Calculated properties

## TiCo (Pm-3m), +1% biaxial strain in the (110) plane
LDA (VWN) results
total magnetic moment per atom: 0.00 μ_B/atom

## KCuGaF₆ (C2)
SCAN0 results
total magnetic moment per atom: 0.11 μ_B/atom

## Co₄Pd (I4/mmm), (100) in-plane biaxial strain of +0.75%
PBEsol results
total magnetic moment per atom: 1.43 μ_B/atom

## MnRh2Al (P4/mmm)
vdW-DF2 results
total magnetic moment per atom: 1.03 μ_B/atom

## RaCr₂Bi₂ (I4/mmm), external pressure of 2 GPa
r2SCAN results
total magnetic moment per atom: 0.00 μ_B/atom

## VMo₅ZrN₇ (R3m)
r²SCAN+rVV10 results
remark: doubtful
total magnetic moment per atom: 0.06 μ_B/atom

## Pd₂NiIn (P4/mmm)
r²SCAN+rVV10 results
total magnetic moment per atom: 0.18 μ_B/atom

## Mn₃Co₄Ga (P4/mmm)
v2-sregTM results
total magnetic moment per atom: 1.50 μ_B/atom

## IrCo₂ (Fd3̄m)
PBEsol+SOC results
total magnetic moment per atom: 1.42 μ_B/atom

## Cs₂LiCrH₆ (P3̄m1), ferromagnetic order
PBEsol results
total magnetic moment per atom: 0.30 μ_B/atom

## FeZn₂ (Pnma)
PBEsol results
total magnetic moment per atom: 0.70 μ_B/atom

## monoclinic FeNbO₄ (P2/c), +2% equibiaxial strain in (001), other strain components zero
PBEsol results
total magnetic moment per atom: 0.83 μ_B/atom

## CdMnOS (P4/nmm), with the lattice vectors of CdCoOS
r2SCAN results
total magnetic moment per atom: 1.14 μ_B/atom

## Cs₂CrBr₆ (Fm3̄m), ε_[110] = +2%, uniaxial
optB88-vdW results
total magnetic moment per atom: 0.26 μ_B/atom

## Hf5TaVC3 (P3m1), at 1.5 GPa
PBEsol results
total magnetic moment per atom: 0.10 μ_B/atom

## VWO₄ (Pmn2₁)
HSE06 results
total magnetic moment per atom: 0.35 μ_B/atom

## ZrNb2CrC4 (R3m)
r2SCAN results
total magnetic moment per atom: 0.29 μ_B/atom

## TiFe₅ (F4̄3m)
r2SCAN results
remark: doubtful
total magnetic moment per atom: 1.93 μ_B/atom

## VCu₅ (Cmmm)
LDA results
total magnetic moment per atom: 0.35 μ_B/atom

## MnAl (P4/mmm)
PBEsol results
total magnetic moment per atom: 1.14 μ_B/atom

## VS₃ (P1̄)
LDA results
total magnetic moment per atom: 0.00 μ_B/atom

## SrFe2Se4 (I4/m), +1.6% biaxial strain in the (001) plane
r2SCAN results
total magnetic moment per atom: 0.86 μ_B/atom

## Cr₂WCo₅ (Cmmm)
HSE06 results
remark: doubtful: the cell isn't fully relaxed
total magnetic moment per atom: 1.73 μ_B/atom

## EuAgGa₃ (I4mm)
PBEsol results
remark: not the ground state
total magnetic moment per atom: 1.37 μ_B/atom

## MgAg₂MnO₄ (P2/m), (001) in-plane biaxial strain of -2.25%
PBEsol+SOC results
total magnetic moment per atom: 0.37 μ_B/atom

## LaAlRu₂O₆ (R3), with the lattice vectors of LaScRu₂O₆
PBEsol results
total magnetic moment per atom: 0.20 μ_B/atom

## AuCoCl3 (Cmc21), on the lattice of AgCoCl3
rev-vdW-DF2 results
total magnetic moment per atom: 0.60 μ_B/atom

## Cs₂NiF₄ (I4/mmm)
r2SCAN results
total magnetic moment per atom: 0.00 μ_B/atom

## L12 Fe₃Ge, ε_[001] = -2%, uniaxial
PBEsol+SOC results
total magnetic moment per atom: 1.56 μ_B/atom
experiment: unstrained Fe3Ge (cubic L1_2 (ε1), Pm-3m): saturation moment per atom = 1.65 μB (0 K)

## PtCo₃Ni (R3m), ε_[010] = +0.75%, uniaxial
PBEsol results
total magnetic moment per atom: 1.22 μ_B/atom

## TaCoAg2Al4 (P4/mmm)
LDA results
total magnetic moment per atom: 0.14 μ_B/atom

## CrPSe₄ (C2/m)
HSE06 results
total magnetic moment per atom: 0.45 μ_B/atom